Simulation summary

r2SCAN+rVV10 run on C38H18O12S2 (space group P-1, No. 2) finished: shortest C–H bond length = 1.08 Å, shortest C–O bond length = 1.36 Å, smallest carbon–carbon separation d_min = 1.38 Å, shortest O–S bond length = 1.46 Å